Relaxed structures from a DFT study of interstitial Cu at the Sb core of the 30° Shockley partial in AlSb (F-43m)

They can include metastable forms and reference structures, such as a clean host or a free molecule. Learned potentials proposed many of the starting structures, and made any amorphous part.

The defect in the dipole's cell (Al288CuSb288, charge -2, net moment 1 μB), relaxed in r2SCAN:
577
Lattice="23.3494 -21.4254 1.0394 22.1577 21.4254 -0.9375 0 0 17.4789" pbc="T T T"
Sb 13.616 10.241 -0.402
Al 16.156 11.124 -0.264
Al 31.307 11.166 -0.325
Sb 18.735 6.678 -0.216
Sb 26.32 6.674 -0.178
Al 21.262 7.561 -0.178
Al 28.834 7.566 -0.236
Sb 21.238 10.237 -0.189
Sb 28.803 10.238 -0.237
Al 23.763 11.128 -0.181
Sb 16.184 13.807 -0.233
Al 18.723 14.692 -0.152
Al 26.291 14.703 -0.172
Al 26.392 4.001 -0.12
Sb 23.769 13.803 -0.14
Sb 18.785 17.368 -0.057
Sb 26.329 17.375 -0.084
Al 24.022 0.434 0.032
Al 21.322 18.276 -0.025
Sb 14.026 -0.473 0.069
Al 14.117 -3.146 0.266
Al 29.272 -3.121 0.251
Sb 31.916 -7.567 0.421
Sb 34.467 -3.913 0.415
Al 11.677 -6.762 0.483
Al 34.447 -6.618 0.523
Sb 11.655 -4.117 0.504
Sb 9.147 -7.605 0.653
Al 6.689 -3.13 0.805
Al 37.027 -3.069 0.913
Sb 6.778 -0.45 1.02
Al 4.307 0.462 1.048
Sb 44.847 -0.468 1.187
Al 42.366 0.447 1.244
Sb 4.622 3.129 1.331
Sb 37.194 -0.408 1.371
Al 7.208 3.965 1.419
Sb 7.251 6.659 1.506
Al 37.582 4.077 1.624
Sb 37.626 6.737 1.667
Al 9.801 7.529 1.694
Sb 10.3 -0.619 1.795
Sb 12.438 3.044 1.827
Sb 35.073 3.258 1.812
Al 32.591 7.626 1.806
Sb 32.575 10.284 1.832
Al 12.347 11.164 1.757
Al 14.958 3.984 1.944
Sb 14.913 6.669 1.863
Sb 30.1 6.681 1.94
Sb 17.434 10.24 1.934
Al 30.162 4.006 2.005
Sb 22.535 6.672 2.014
Al 17.447 7.56 1.955
Al 25.055 7.561 2.007
Sb 25.024 10.234 1.999
Al 19.967 11.126 1.993
Al 27.542 11.127 1.957
Sb 19.984 13.804 2.034
Sb 27.537 13.796 1.997
Sb 32.743 -0.455 2.118
Sb 20.085 3.113 2.058
Sb 27.657 3.107 2.069
Al 22.603 3.998 2.075
Al 22.513 14.698 2.055
Sb 22.565 17.373 2.149
Al 25.093 18.284 2.124
Sb 17.752 -0.455 2.226
Sb 25.307 -0.461 2.22
Al 12.707 0.385 2.228
Al 20.248 0.442 2.212
Al 27.816 0.434 2.181
Sb 20.393 -18.299 2.402
Al 22.916 -17.393 2.369
Sb 22.994 -14.717 2.447
Al 22.996 -6.691 2.447
Sb 22.935 -4.018 2.371
Al 17.877 -3.127 2.379
Al 25.454 -3.132 2.378
Al 17.978 -13.806 2.509
Al 25.523 -13.825 2.461
Sb 17.983 -11.136 2.534
Sb 25.551 -11.147 2.485
Al 28.086 -10.268 2.537
Al 20.5 -10.25 2.485
Sb 20.477 -7.577 2.463
Sb 28.078 -7.589 2.5
Al 15.429 -6.7 2.526
Sb 15.38 -4.03 2.457
Sb 30.568 -4.015 2.478
Al 33.093 -3.08 2.531
Al 30.61 -6.694 2.58
Al 35.056 0.719 2.619
Sb 33.171 -11.193 2.687
Al 12.945 -10.287 2.652
Sb 12.933 -7.631 2.655
Sb 35.718 -7.561 2.74
Al 10.385 -3.145 2.679
Al 7.891 -6.728 2.861
Al 38.267 -6.706 2.982
Sb 7.898 -4.071 2.955
Sb 38.324 -4.026 3.074
Al 40.888 -3.149 3.178
Sb 3.056 -0.457 3.221
Al 8.182 0.401 3.209
Al 0.572 0.453 3.296
Sb 41.139 -0.48 3.416
Al 38.646 0.392 3.515
Sb 8.498 3.063 3.615
Sb 38.803 3.092 3.756
Al 11.078 3.895 3.942
Sb 11.079 6.606 3.913
Al 36.368 7.631 3.864
Al 33.872 4.186 4.007
Sb 33.833 6.825 3.999
Al 13.611 7.546 4.022
Sb 13.616 10.244 3.968
Al 31.316 11.145 4.041
Al 28.837 7.571 4.13
Sb 28.803 10.241 4.13
Al 16.155 11.132 4.108
Sb 16.179 13.817 4.141
Sb 16.27 3.107 4.165
Sb 31.43 3.109 4.176
Al 18.794 3.999 4.224
Al 26.388 3.997 4.247
Sb 18.733 6.675 4.154
Sb 26.324 6.671 4.189
Al 21.26 7.56 4.192
Sb 21.238 10.236 4.179
Al 23.763 11.128 4.188
Sb 23.772 13.803 4.228
Al 18.721 14.697 4.223
Al 26.294 14.703 4.198
Cu 10.113 -0.837 4.28
Al 31.525 0.412 4.327
Sb 23.877 3.106 4.271
Sb 18.779 17.374 4.326
Sb 26.336 17.377 4.285
Sb 13.978 -0.478 4.449
Sb 21.521 -0.454 4.408
Sb 29.028 -0.463 4.407
Al 16.466 0.437 4.388
Al 24.029 0.434 4.391
Al 21.319 18.28 4.35
Sb 24.166 -18.294 4.544
Al 21.655 -3.125 4.543
Al 19.145 -17.404 4.604
Al 26.711 -17.394 4.559
Sb 26.787 -14.715 4.644
Al 21.738 -13.827 4.64
Sb 24.267 -7.585 4.64
Al 19.206 -6.686 4.645
Sb 19.145 -4.015 4.573
Sb 26.738 -4.027 4.584
Al 14.11 -3.149 4.642
Al 29.261 -3.125 4.628
Sb 19.219 -14.724 4.676
Al 29.336 -13.848 4.719
Sb 29.367 -11.158 4.733
Sb 21.758 -11.15 4.666
Al 24.282 -10.26 4.666
Al 16.72 -10.245 4.726
Sb 16.694 -7.577 4.709
Al 26.795 -6.702 4.67
Sb 14.208 -11.135 4.829
Al 31.907 -10.265 4.847
Sb 31.92 -7.566 4.789
Al 11.665 -6.746 4.842
Sb 34.483 -3.913 4.78
Al 34.453 -6.62 4.889
Sb 11.634 -4.089 4.852
Sb 9.148 -7.62 5.019
Al 6.695 -3.127 5.174
Al 35.11 0.719 5.234
Al 37.065 -3.104 5.262
Sb 6.803 -0.445 5.369
Al 4.325 0.461 5.406
Sb 44.83 -0.463 5.578
Al 42.33 0.443 5.649
Sb 37.417 -0.478 5.723
Sb 4.625 3.13 5.698
Al 7.204 3.979 5.784
Sb 7.25 6.669 5.873
Al 37.606 4.079 5.954
Sb 37.634 6.739 6.017
Sb 35.116 3.235 6.135
Al 9.801 7.533 6.063
Al 12.347 11.165 6.129
Sb 12.431 3.056 6.197
Sb 14.912 6.67 6.234
Al 32.586 7.64 6.212
Sb 32.572 10.296 6.222
Al 14.956 3.986 6.317
Al 30.153 4.013 6.341
Sb 30.095 6.688 6.31
Al 17.447 7.559 6.324
Sb 17.435 10.239 6.301
Al 27.54 11.12 6.328
Sb 20.083 3.111 6.429
Sb 27.65 3.109 6.437
Al 22.603 3.995 6.446
Sb 22.534 6.67 6.384
Al 25.054 7.558 6.374
Sb 25.021 10.23 6.368
Al 19.969 11.124 6.362
Sb 19.989 13.8 6.401
Sb 27.53 13.788 6.369
Al 22.518 14.697 6.423
Sb 32.959 -0.395 6.472
Sb 22.575 17.372 6.515
Al 25.103 18.284 6.493
Sb 17.735 -0.452 6.598
Sb 25.281 -0.465 6.597
Al 12.739 0.414 6.637
Al 20.24 0.439 6.576
Al 27.777 0.435 6.575
Al 22.914 -17.397 6.741
Sb 22.931 -4.02 6.739
Al 17.87 -3.124 6.75
Al 25.45 -3.135 6.748
Sb 20.387 -18.301 6.775
Sb 22.994 -14.719 6.818
Al 25.525 -13.826 6.831
Sb 20.476 -7.578 6.829
Al 22.994 -6.692 6.816
Sb 15.371 -4.029 6.833
Sb 30.593 -3.994 6.842
Sb 10.357 -0.659 6.759
Al 17.984 -13.804 6.872
Sb 17.985 -11.135 6.898
Sb 25.555 -11.146 6.855
Al 28.09 -10.262 6.905
Al 20.501 -10.25 6.852
Sb 28.088 -7.58 6.869
Al 15.423 -6.698 6.899
Al 30.623 -6.679 6.947
Al 33.124 -3.045 6.889
Al 12.937 -10.262 7.026
Sb 12.916 -7.599 7.032
Sb 33.171 -11.191 7.057
Sb 35.715 -7.56 7.113
Al 10.409 -3.256 7.095
Al 7.885 -6.745 7.227
Sb 7.894 -4.093 7.32
Al 38.261 -6.702 7.362
Sb 38.307 -4.02 7.47
Al 40.867 -3.138 7.557
Sb 3.099 -0.458 7.592
Al 8.11 0.442 7.58
Al 0.612 0.452 7.658
Sb 41.047 -0.46 7.824
Al 38.546 0.473 7.965
Sb 8.486 3.088 7.987
Sb 38.784 3.148 8.137
Al 36.372 7.602 8.222
Al 11.075 3.902 8.317
Al 33.868 4.058 8.349
Sb 11.075 6.611 8.283
Sb 13.616 10.242 8.338
Sb 33.857 6.727 8.356
Al 13.609 7.544 8.395
Al 31.307 11.165 8.417
Sb 16.269 3.106 8.537
Sb 31.392 3.133 8.534
Sb 18.732 6.676 8.525
Al 28.834 7.566 8.504
Sb 28.803 10.238 8.503
Al 16.157 11.125 8.476
Sb 16.185 13.808 8.507
Al 31.606 0.47 8.615
Sb 23.881 3.106 8.642
Al 18.793 3.999 8.595
Al 26.392 4 8.618
Sb 26.32 6.673 8.561
Al 21.26 7.56 8.562
Sb 21.237 10.236 8.55
Al 23.763 11.127 8.558
Sb 23.771 13.803 8.6
Al 18.725 14.693 8.587
Al 26.294 14.701 8.571
Sb 29.099 -0.454 8.742
Sb 18.788 17.369 8.682
Sb 26.336 17.376 8.659
Al 21.327 18.276 8.713
Sb 13.985 -0.475 8.849
Sb 21.518 -0.457 8.771
Al 16.473 0.437 8.78
Al 24.019 0.433 8.765
Sb 24.173 -18.294 8.912
Al 26.716 -17.396 8.928
Sb 19.146 -4.021 8.937
Al 21.654 -3.128 8.91
Al 19.146 -17.396 8.979
Sb 19.217 -14.717 9.046
Sb 26.789 -14.717 9.015
Al 21.737 -13.825 9.01
Sb 21.759 -11.147 9.034
Al 24.284 -10.258 9.035
Sb 24.27 -7.581 9.007
Al 19.205 -6.693 9.011
Al 26.799 -6.698 9.038
Sb 26.745 -4.021 8.951
Al 14.11 -3.146 9.023
Al 29.272 -3.122 8.99
Al 29.335 -13.843 9.088
Sb 29.365 -11.155 9.102
Al 16.718 -10.258 9.092
Sb 16.694 -7.589 9.073
Sb 14.208 -11.161 9.182
Al 31.905 -10.264 9.217
Sb 31.916 -7.566 9.16
Al 11.664 -6.74 9.248
Sb 34.467 -3.912 9.155
Al 34.448 -6.618 9.262
Sb 11.638 -4.086 9.283
Sb 9.142 -7.606 9.398
Al 6.704 -3.151 9.547
Al 37.027 -3.068 9.652
Sb 6.849 -0.47 9.742
Al 4.365 0.455 9.791
Sb 44.858 -0.468 9.922
Al 42.373 0.447 9.981
Sb 37.191 -0.408 10.11
Sb 4.627 3.129 10.071
Al 7.197 3.995 10.163
Sb 7.248 6.681 10.245
Al 37.581 4.078 10.359
Sb 37.624 6.739 10.397
Al 9.801 7.535 10.438
Al 32.591 7.624 10.545
Al 12.348 11.166 10.498
Sb 12.416 3.045 10.564
Sb 35.073 3.259 10.55
Sb 14.908 6.661 10.605
Sb 32.574 10.281 10.573
Al 14.949 3.974 10.688
Al 30.161 4.004 10.743
Sb 30.099 6.68 10.679
Al 17.443 7.556 10.696
Al 25.054 7.559 10.746
Sb 17.432 10.237 10.674
Sb 25.021 10.231 10.739
Al 19.966 11.125 10.733
Al 27.539 11.121 10.698
Sb 27.531 13.788 10.742
Sb 20.087 3.112 10.797
Sb 27.657 3.106 10.807
Al 22.604 3.998 10.814
Sb 22.534 6.671 10.754
Sb 19.984 13.803 10.774
Al 22.514 14.698 10.794
Sb 32.741 -0.455 10.857
Al 20.262 0.441 10.944
Al 27.815 0.434 10.917
Sb 22.567 17.374 10.888
Al 25.096 18.285 10.866
Sb 17.773 -0.459 10.96
Sb 25.307 -0.462 10.953
Al 12.662 0.396 11.007
Sb 20.397 -18.299 11.14
Al 22.92 -17.395 11.108
Sb 22.935 -4.018 11.107
Al 17.882 -3.131 11.117
Al 25.455 -3.133 11.115
Sb 22.995 -14.718 11.186
Al 17.978 -13.807 11.246
Al 25.525 -13.826 11.2
Sb 25.552 -11.148 11.224
Al 20.5 -10.251 11.221
Sb 20.477 -7.578 11.198
Sb 28.078 -7.59 11.24
Al 22.995 -6.692 11.184
Sb 15.387 -4.039 11.198
Sb 30.568 -4.016 11.217
Sb 17.983 -11.137 11.269
Al 28.087 -10.27 11.277
Al 15.432 -6.708 11.265
Al 30.61 -6.694 11.32
Al 33.093 -3.08 11.27
Sb 33.172 -11.188 11.428
Al 12.948 -10.301 11.384
Sb 12.941 -7.65 11.39
Al 35.053 0.719 11.358
Sb 35.719 -7.56 11.479
Al 10.403 -3.247 11.518
Al 7.886 -6.744 11.61
Al 38.268 -6.705 11.721
Sb 7.89 -4.091 11.709
Sb 38.324 -4.025 11.813
Al 40.888 -3.148 11.916
Sb 10.438 -0.653 11.939
Sb 3.077 -0.455 11.953
Al 8.061 0.436 11.974
Al 0.587 0.452 12.028
Sb 41.138 -0.479 12.149
Al 38.645 0.395 12.251
Sb 8.474 3.084 12.354
Sb 38.802 3.095 12.493
Al 36.37 7.62 12.599
Al 11.07 3.889 12.69
Al 33.871 4.183 12.746
Sb 11.073 6.602 12.654
Sb 33.833 6.822 12.738
Sb 13.615 10.241 12.708
Al 13.606 7.542 12.764
Al 16.154 11.131 12.847
Al 31.313 11.137 12.784
Sb 16.276 3.1 12.903
Sb 31.429 3.107 12.915
Sb 18.734 6.676 12.893
Sb 26.323 6.669 12.929
Al 21.261 7.56 12.932
Al 28.836 7.567 12.871
Sb 21.237 10.235 12.919
Sb 28.801 10.234 12.872
Al 23.762 11.127 12.928
Sb 16.177 13.816 12.88
Al 26.29 14.7 12.941
Sb 23.879 3.105 13.01
Al 18.796 4 12.962
Al 26.388 3.996 12.986
Sb 23.769 13.801 12.969
Al 18.719 14.696 12.962
Sb 26.33 17.373 13.029
Sb 21.534 -0.455 13.141
Sb 29.025 -0.463 13.146
Al 16.522 0.431 13.135
Al 24.037 0.433 13.127
Al 31.523 0.411 13.066
Sb 18.777 17.373 13.064
Al 21.316 18.28 13.087
Sb 14.052 -0.48 13.172
Sb 24.168 -18.294 13.284
Al 19.145 -17.403 13.342
Al 26.713 -17.397 13.302
Sb 19.152 -4.019 13.309
Sb 26.736 -4.028 13.324
Al 21.66 -3.127 13.28
Sb 19.218 -14.723 13.414
Sb 26.788 -14.717 13.384
Al 21.737 -13.827 13.378
Sb 21.757 -11.149 13.404
Al 24.281 -10.26 13.405
Sb 16.7 -7.584 13.446
Sb 24.265 -7.584 13.378
Al 19.21 -6.69 13.382
Al 26.794 -6.702 13.41
Al 14.117 -3.156 13.382
Al 29.26 -3.126 13.367
Al 29.335 -13.847 13.467
Sb 29.366 -11.157 13.476
Al 16.723 -10.251 13.463
Sb 31.919 -7.566 13.53
Sb 34.483 -3.912 13.52
Sb 14.214 -11.149 13.561
Al 31.906 -10.264 13.589
Al 11.691 -6.826 13.606
Al 34.453 -6.619 13.629
Sb 11.683 -4.199 13.626
Sb 9.149 -7.631 13.767
Al 6.685 -3.123 13.92
Al 37.065 -3.103 14.001
Al 35.109 0.719 13.973
Sb 6.765 -0.444 14.136
Al 4.303 0.463 14.167
Sb 44.827 -0.462 14.305
Al 42.328 0.444 14.381
Sb 4.62 3.131 14.445
Sb 37.418 -0.476 14.46
Al 7.202 3.971 14.545
Sb 7.249 6.663 14.622
Al 37.606 4.079 14.694
Sb 37.634 6.738 14.759
Al 9.8 7.529 14.808
Sb 12.434 3.04 14.932
Sb 35.115 3.234 14.874
Al 12.346 11.164 14.868
Sb 14.912 6.665 14.971
Al 32.585 7.633 14.953
Sb 17.434 10.237 15.04
Sb 32.574 10.288 14.963
Al 14.956 3.98 15.051
Al 30.152 4.009 15.082
Sb 22.536 6.672 15.123
Sb 30.094 6.684 15.05
Al 17.445 7.557 15.063
Al 25.056 7.559 15.114
Sb 25.022 10.232 15.108
Al 19.967 11.122 15.101
Al 27.541 11.123 15.067
Sb 19.985 13.798 15.141
Sb 27.534 13.791 15.109
Sb 10.345 -0.67 15.242
Sb 32.958 -0.395 15.212
Sb 20.089 3.113 15.167
Sb 27.649 3.107 15.177
Al 22.606 3.998 15.185
Al 22.513 14.695 15.163
Al 25.09 18.282 15.233
Sb 17.784 -0.458 15.336
Sb 25.28 -0.465 15.339
Al 12.746 0.385 15.334
Al 20.273 0.442 15.317
Al 27.776 0.434 15.316
Sb 22.565 17.37 15.254
Sb 20.385 -18.301 15.514
Al 22.912 -17.396 15.48
Sb 22.932 -4.02 15.48
Al 17.885 -3.13 15.489
Al 25.45 -3.135 15.488
Sb 22.992 -14.718 15.556
Al 17.983 -13.804 15.612
Al 25.524 -13.825 15.57
Sb 17.985 -11.136 15.64
Sb 25.553 -11.146 15.594
Al 28.09 -10.263 15.648
Al 20.5 -10.25 15.592
Sb 20.476 -7.578 15.57
Sb 28.087 -7.58 15.61
Al 15.435 -6.706 15.637
Al 22.994 -6.692 15.556
Sb 15.389 -4.037 15.567
Sb 30.592 -3.994 15.582
Al 33.123 -3.045 15.628
Al 30.622 -6.678 15.688
Sb 33.17 -11.194 15.798
Al 12.951 -10.306 15.772
Sb 12.948 -7.658 15.782
Al 10.422 -3.244 15.794
Sb 35.714 -7.561 15.852
Al 7.888 -6.731 15.968
Al 38.261 -6.702 16.101
Sb 7.9 -4.076 16.064
Sb 38.306 -4.02 16.209
Al 40.866 -3.137 16.296
Sb 3.058 -0.461 16.331
Al 8.162 0.376 16.337
Al 0.584 0.456 16.395
Sb 41.048 -0.459 16.56
Al 38.546 0.474 16.704
Sb 8.501 3.047 16.728
Sb 38.783 3.148 16.878
Sb 11.078 6.599 17.022
Al 36.375 7.595 16.97
Al 11.081 3.886 17.056
Al 33.868 4.056 17.09
Sb 33.858 6.725 17.097
Al 13.609 7.542 17.131
Sb 16.275 3.108 17.271
Sb 31.392 3.132 17.275
Al 18.797 4.002 17.331
Al 31.605 0.469 17.355
Sb 23.881 3.107 17.382
Sb 21.522 -0.456 17.524
Sb 29.098 -0.454 17.483
Al 16.501 0.439 17.492
Sb 24.167 -18.292 17.652
Al 19.145 -17.395 17.719
Al 26.71 -17.392 17.671
Al 21.736 -13.824 17.749
Sb 24.269 -7.581 17.748
Sb 19.149 -4.021 17.683
Sb 26.744 -4.02 17.692
Al 21.657 -3.128 17.653
Sb 19.216 -14.717 17.787
Sb 26.787 -14.714 17.755
Al 29.335 -13.848 17.834
Sb 29.366 -11.159 17.844
Sb 21.758 -11.146 17.775
Al 16.719 -10.258 17.835
Al 24.283 -10.257 17.775
Sb 16.697 -7.589 17.819
Al 19.208 -6.693 17.755
Al 26.798 -6.697 17.778
Sb 14.214 -11.172 17.939
Al 31.905 -10.265 17.957
